Computed values

r²SCAN predicts that NdThSb2 (I41/amd) has an electron–phonon coupling constant times mean square phonon energy in r2SCAN of 41 meV², an ω_log (r2SCAN) of 11.9 meV and a superconducting thermodynamic critical field Bc at T = 0 K of 0 mT. r²SCAN predicts that Yb2Zn17 (R-3m) has an electron–phonon coupling constant times mean square phonon energy in r2SCAN of 79 meV² and an ω_log (r2SCAN) of 12.6 meV. r²SCAN gives Nb2O3 (C2/c) an electron–phonon coupling constant times mean square phonon energy in r2SCAN of 512 meV² and an ω_log (r2SCAN) of 33.4 meV. r²SCAN gives Hf2AlC MAX phase (P63/mmc) an electron–phonon coupling constant times mean square phonon energy in r2SCAN of 230 meV² and an ω_log (r2SCAN) of 21.4 meV. r²SCAN predicts that ScHf3 (P63/mmc) has an electron–phonon coupling constant times mean square phonon energy in r2SCAN of 82 meV² and an ωln of 13.1 meV. r²SCAN gives MgPd (P4/mmm) an electron–phonon coupling constant times mean square phonon energy in r2SCAN of 75 meV², an ω_log (r2SCAN) of 10.7 meV and a superconducting thermodynamic critical field Bc at T = 0 K of 0 mT. r²SCAN predicts that Cu5S4 (I-42m) has an electron–phonon coupling constant times mean square phonon energy in r2SCAN of 157 meV² and an ω_log (r2SCAN) of 15.8 meV. r²SCAN gives Ag3Al (R3) an electron–phonon coupling constant times mean square phonon energy in r2SCAN of 58 meV² and an ω_log (r2SCAN) of 12.7 meV. r²SCAN predicts that V3WAl2C2 (P3m1) has an electron–phonon coupling constant times mean square phonon energy in r2SCAN of 540 meV² and an ω_log (r2SCAN) of 30.8 meV. r²SCAN predicts that NiGa5 (I4/mcm) has an electron–phonon coupling constant times mean square phonon energy in r2SCAN of 86 meV² and an ω_log (r2SCAN) of 13.3 meV. r²SCAN predicts that V5C2 (C2/c) has an electron–phonon coupling constant times mean square phonon energy in r2SCAN of 339 meV², an ω_log (r2SCAN) of 27.0 meV and a depairing current density Jd of the defect-free crystal of 0.00 MA/cm². r²SCAN predicts that Sc5Ge2Bi2 (Cmce) has an electron–phonon coupling constant times mean square phonon energy in r2SCAN of 92 meV² and an ω_log (r2SCAN) of 17.8 meV. r²SCAN gives Sc3SbTe2 (C2/c) an electron–phonon coupling constant times mean square phonon energy in r2SCAN of 104 meV² and an ω_log (r2SCAN) of 14.7 meV. r²SCAN gives Hf2Ge (I4/mcm) an electron–phonon coupling constant times mean square phonon energy in r2SCAN of 79 meV² and an ωln of 14.3 meV. r²SCAN predicts that Y3As2Se (Immm) has an electron–phonon coupling constant times mean square phonon energy in r2SCAN of 87 meV² and an ω_log (r2SCAN) of 18.6 meV. r²SCAN predicts that beta-brass (CuZn) (Pm-3m) has an electron–phonon coupling constant times mean square phonon energy in r2SCAN of 78 meV² and an ω_log (r2SCAN) of 12.6 meV.